DFT results

DD-PBE0 on HSE06 geometries predicts that V_O in baddeleyite (ZrO₂) (charge -1, spin 1/2, on the O site with 4 Zr at a mean 2.21 Å, about C1 symmetry, nucleus: Zr with 6 O at 2.11 to 2.22 Å, 3.31 Å from the atom with the most spin) (remark: hardly checked against measurements for such a metal; much of the isotropic part may be the PAW potential's error; the isotropic part is numerically unsure by about 3 MHz; the orbital term is left out, and may be large; the isotropic part lacks core polarization) has a ⁹¹Zr isotropic hyperfine coupling constant of 27.6 MHz.